orthorhombic Zr3HfO8 [Amm2], V_Zr[0] (site 2 of 2), 24-site supercell, all Δμ = 0 relative to the elemental phases / GGA-PBEsol / formation energy: 16.88 eV
TaSi3C4 [P3m1], neutral C interstitial, 32-atom cell / GFN1-xTB (tight binding) / electronic DOS in a window of about ±0.4 eV centered on the Fermi energy: 0.276 states/eV per atom
GaAlPSb [R3m], (11-20) surface, 8.2 Å film / MACE-MPA-0 (machine-learned potential) / E_surf: 0.46 J m⁻²
HfSeTe, Cl_Te in a sheet, with 25% chlorine / GGA-PBE (remark: doubtful) / electron work function: 4.43 eV
LiRhB2 [P-6m2] / r²SCAN (remark: doubtful: the average over energy may be far from the value at the Fermi level itself, and can even change the other way) / electronic DOS in a window of about ±0.4 eV centered on the Fermi energy: 0.356 states/eV per atom
NaLiCl2 [P4/mmm], (110) surface, 5.4 Å film / GGA-PBEsol / mean nearest-neighbour distance: 2.540 Å / slab thickness between the outermost nuclei: 2.940 Å / smallest interatomic separation: 2.393 Å
orthorhombic TaScB2 [Pmn2_1] / GGA-PBEsol / volume: 11.8 Å³ per atom
tetragonal Pb3SnGe4 [I-42m] / PET-OMAD-S (machine-learned potential) / ΔHf: 0.21 eV per atom
tetragonal CuZrSiAs [P4/nmm], Ga_Si, with 25% gallium / GGA-PBEsol / a: 3.656 Å / unit cell dimension c: 9.477 Å / average distance from the dopant site to its 8 nearest neighbors: 2.718 Å / relative change in volume per atom: 0.536 %
cubic boron antimonide(1 1 0) surface [F-43m], 9.2-Å-thick slab / r²SCAN / E_surf: 1.32 J m⁻²
tetragonal AlInSb2 [P-4m2], In_Sb[0], 32-site supercell, all Δμ = 0 relative to the elemental phases / GGA-PBEsol / formation energy: 1.74 eV
CuPt-ordered GaInSb2(11-20) surface, 11.2-Å-thick slab / DFT-LDA (remark: doubtful: it includes the strain energy of another functional's geometry) / E_surf: 0.54 J m⁻²
NaBiO2 [C2/c], (001) surface, 4.8 Å film / revPBE / EA: 2.08 eV
wurtzite AlN [P63mc], (10-10) surface, 8.1 Å film / TPSS / IP: 5.62 eV; vs measured: AlN (P63mc): ionisation energy = 9.5 eV (air-exposed epitaxial film, unchanged after sputter and anneal, synchrotron ARUPS)
monoclinic Ni2GeSi(0 1 0) surface [P2_1/m], 6.7-Å-thick slab / PW91 (remark: doubtful: it includes the strain energy of another functional's geometry) / E_surf: 1.58 J m⁻²
monoclinic Mo3Nb2 [C2/m] / MACE-MPA-0 (machine-learned potential) / lowest Γ-point phonon frequency excluding acoustic modes (imaginary reported as negative): 151.1 cm-1
tetragonal BiCaS2F [P4/nmm], sheet, 1L / r2SCAN+D3(BJ) / IP: 5.00 eV
cubic Cd4Se3S [P-43m] / GGA-PBE / volume: 28.9 Å³ per atom
Ga2TeSe, sheet / HSE (remark: doubtful) / EA: 3.48 eV
tetragonal silver gallium disulfide(1 1 0) surface, 6.1-Å-thick slab / r²SCAN / IP: 6.17 eV
wurtzite-derived magnesium germanium nitride(0 1 0) surface, 10.0-Å-thick slab / DFT-LDA / EA: 3.80 eV
orthorhombic TaPb2ScO6 [Amm2], In_Pb, site fraction 1/6 / SevenNet-l3i5 (machine-learned potential) / substitution energy E_sub: 0.76 eV
monoclinic NbAlN2Br2 [Pm], sheet, number of layers: 2 / vdW-DF-cx (remark: doubtful) / IP: 5.62 eV
yttrium hypocarbide electride / r²SCAN / electronic DOS in a window of about ±0.2 eV centered on the Fermi energy: 0.774 states/eV per atom / ⟨vF⟩: 2.363 10⁵ m/s
CuPt-ordered Ga2PAs(11-20) surface, 5.9-Å-thick slab / GGA-PBEsol / EA: 4.98 eV
monoclinic MoWGe2Si2(1 1 0) surface [C2/m], 12.2-Å-thick slab / rev-vdW-DF2 (remark: doubtful: it includes the strain energy of another functional's geometry) / E_surf: 1.94 J m⁻²
orthorhombic NiCu2O4 [Imma] / CHGNet 0.3.0 (machine-learned potential) (remark: doubtful: it relaxed to a cell whose proportions differ from the given one's by over 8%) / highest Gamma-point phonon wavenumber of the calculated cell: 464.6 cm-1 / enthalpy of mixing ΔH_mix from the Fd-3m end members Ni3O4 and Cu3O4: -15.59 meV atom⁻¹
cubic columbium(1 1 1) surface [Im-3m], 6.7-Å-thick slab / GGA-PBE / electronic DOS in a window of about ±0.2 eV centered on the Fermi energy: 1.027 states/eV per atom
cubic RbCsTeBr6 [F-43m] / GGA-PBE / calculated band-gap energy: 2.11 eV
Ge2SiC [P3m1], (11-20) surface, 5.3 Å film / PET-OMat-S (machine-learned potential) / E_surf: 0.69 J m⁻²
trigonal AlGa3As3Sb(11-20) surface [P3m1], 6.2-Å-thick slab / PBE+D4 / calculated band-gap energy: 0.64 eV
Hf2VC3 [P2/m] / r²SCAN / a: 5.491 Å / unit-cell parameter b: 3.185 Å / unit cell dimension c: 7.767 Å / conventional unit cell angle β: 90.18 deg